First-principles data

[r2SCAN] Hf2NbRh (space group #123): average Hf Bader charge = 1.10 e, average Nb Bader charge = -0.56 e, average Rh Bader charge = -1.64 e
[r2SCAN] Pd2SnS3 (space group P-3m1): average Pd Bader charge = 0.30 e, average Sn Bader charge = 1.03 e, average S Bader charge = -0.55 e
[r2SCAN] La2Ru3Ga5 (space group #72): average La Bader charge = 1.48 e, average Ru Bader charge = -0.86 e, average Ga Bader charge = -0.07 e
[r2SCAN+U] RbFeF4 (space group P4/mmm): average Rb Bader charge = 0.93 e, average Fe Bader charge = 2.15 e, average F Bader charge = -0.77 e
[r2SCAN] Pt3Al2 (space group #139): average Pt Bader charge = -1.49 e, average Al Bader charge = 2.24 e
[r2SCAN+U] Fe2InO4 (space group C2/m): average Fe Bader charge = 1.67 e, average In Bader charge = 1.95 e, average O Bader charge = -1.32 e
[r2SCAN] HgTiO3 (space group #167): average Hg Bader charge = 1.12 e, average Ti Bader charge = 2.37 e, average O Bader charge = -1.16 e
[r2SCAN+U] MnScWO6 (space group #102): average Mn Bader charge = 1.90 e, average Sc Bader charge = 2.14 e, average W Bader charge = 3.22 e, average O Bader charge = -1.21 e
[r2SCAN] SmCo2In (space group #51): average Sm Bader charge = 1.36 e, average Co Bader charge = -0.37 e, average In Bader charge = -0.62 e
[r2SCAN] SrCa2S3 (space group #164): average Sr Bader charge = 1.51 e, average Ca Bader charge = 1.53 e, average S Bader charge = -1.52 e
[r2SCAN+rVV10] C12H16N2 (space group P21/c): average C Bader charge = 0.14 e, average H Bader charge = 0.05 e, average N Bader charge = -1.29 e
[r2SCAN] LaAgZn (space group C2/m): average La Bader charge = 1.38 e, average Ag Bader charge = -0.90 e, average Zn Bader charge = -0.48 e
[r2SCAN] K2YF5 (space group #62): average K Bader charge = 0.89 e, average Y Bader charge = 2.38 e, average F Bader charge = -0.83 e
[r2SCAN] Ti3NiRh2GaAl2 (space group #38): average Ti Bader charge = 1.41 e, average Ni Bader charge = -2.33 e, average Rh Bader charge = -2.28 e, average Ga Bader charge = -0.21 e, average Al Bader charge = 1.43 e
[r2SCAN+rVV10] ZnMnIn4S8 (space group #8): average Zn Bader charge = 0.96 e, average Mn Bader charge = 1.31 e, average In Bader charge = 1.36 e, average S Bader charge = -0.96 e
[r2SCAN] VMo2Rh9 (space group P4/mmm): average V Bader charge = 1.29 e, average Mo Bader charge = 1.04 e, average Rh Bader charge = -0.37 e
[r2SCAN+rVV10] Cs2SrCeSe4 (space group #10): average Cs Bader charge = 0.77 e, average Sr Bader charge = 1.50 e, average Ce Bader charge = 1.88 e, average Se Bader charge = -1.23 e
[r2SCAN+U+rVV10] Zn-kapellasite (Cu3Zn(OH)6Cl2): average Cu Bader charge = 1.23 e, average Zn Bader charge = 1.43 e, average O Bader charge = -1.21 e, average H Bader charge = 0.60 e, average Cl Bader charge = -0.74 e
[r2SCAN] FePtAu2 (space group #99): average Fe Bader charge = 0.83 e, average Pt Bader charge = -0.46 e, average Au Bader charge = -0.18 e
[r2SCAN] Fe5Ni4 (space group #139): average Fe Bader charge = 0.26 e, average Ni Bader charge = -0.32 e
[r2SCAN+rVV10] CrVSe5 (space group P21/m): average Cr Bader charge = 1.21 e, average V Bader charge = 1.39 e, average Se Bader charge = -0.52 e
[r2SCAN+rVV10] Rb2BaPbBr6 (space group P21/c): average Rb Bader charge = 0.85 e, average Ba Bader charge = 1.55 e, average Pb Bader charge = 1.22 e, average Br Bader charge = -0.75 e
[r2SCAN] PbGe4O9 (space group C2): average Pb Bader charge = 1.55 e, average Ge Bader charge = 2.53 e, average O Bader charge = -1.30 e
[r2SCAN+rVV10] Sr4GaP4 (space group #137): average Sr Bader charge = 1.43 e, average Ga Bader charge = 0.61 e, average P Bader charge = -1.58 e